DFT results

In2Se3 in #109 | r²SCAN+rVV10 | EFG tensor eigenvalue Vzz for In -9.61 ×10²¹ V/m² | In-site field-gradient asymmetry parameter 0.43 | magnitude of the In quadrupole coupling constant 179 MHz | position of the highest-frequency peak in the indium NQR spectrum 29.5 MHz
ErPdAs in #62 | DFT-r2SCAN | solar energy absorption of an opaque layer 55 % | visible light transmittance of a 10 nm film 23 % | hyperbolic window width 0.00 eV | average interband contribution to Im(ε) in the 800–2500 nm range 9.8
Cu12Al3Si in #123 | DFT-r2SCAN | hyperbolic window width 0.00 eV | average interband contribution to Im(ε) in the 800–2500 nm range 15
Ba2Au3In4Sn in #115 | DFT-r2SCAN | density 8.85 g cm⁻³
Ba2PdAu in P4/mmm | DFT-r2SCAN | Ba 5p PDOS per atom integrated over occupied states 6.0 | DOS-weighted average of E − EF over occupied Ba 5p states -14.14 eV | Pd 4d PDOS per atom integrated over occupied states 9.7 | DOS-weighted average of E − EF over occupied Pd 4d states -2.53 eV | Au 5d PDOS per atom integrated over occupied states 9.8 | DOS-weighted average of E − EF over occupied Au 5d states -4.58 eV
SrIn2SnBr6 in R3 | r²SCAN+rVV10 | energy above the convex hull 78 meV atom⁻¹ | cohesive energy 3.16 eV atom⁻¹ | density 4.21 g cm⁻³ | heat of formation with spin-orbit effects included -1.193 eV atom⁻¹
Na2AgCeBr6 in #5 | r²SCAN+U | energy above the convex hull 25 meV atom⁻¹ | density 4.10 g cm⁻³
Ba2Au2HgH6 in C2/m | DFT-r2SCAN | effective mass of electrons 0.48 m_0
olivine-type CaYGaO4 in #62 | DFT-r2SCAN | hole effective mass along b 1.6 m_0 | hole effective mass along the a axis 5.2 m_0 | hole effective mass along the c axis 5.7 m_0
Na2InMoF8 in #65 | r²SCAN+U | Mo local moment 1.70 μ_B
RbNbMoO6 in #143 | DFT-r2SCAN | energy separation between the two highest valence bands 0.08 eV
Sc2Rh5CuB2 in #127 | DFT-r2SCAN | interband contribution to ε2 at 3 eV 14 | interband contribution to ε2 at 5 eV 10
Cs2FeVS4 in Fddd | r²SCAN+rVV10 | calculated band gap 0.88 eV
SrLa3Pt in P21/m | DFT-r2SCAN | E_f -0.48 eV atom⁻¹
NiAl6Si2 in #189 | DFT-r2SCAN | absorption cross section per unit volume of a small sphere in water from 400 to 700 nm 6.8 μm²/μm³ | absorption cross section per unit volume of a small sphere in water from 700 to 1350 nm 2.8 μm²/μm³
Fe2GaAl in #139 | DFT-r2SCAN | lightness (L*) 73 | a* value 3 | b* coordinate in CIELAB colour space -1 | CIE 1976 a,b chroma 3